First-principles data

* P substituting for Ir in amorphous Ir₄₅Ta₅₅, mean over sites: RPBE on r²SCAN geometries (remark: not checked against measurements; a learned potential made the glass; only 1 site gave a value; sites were chosen for an easy hop of the host's atom) dopant–vacancy pair binding energy, adjacent Ir vacancy, positive if attractive 0.27 eV, migration barrier into a neighboring Ir vacancy 0.11 eV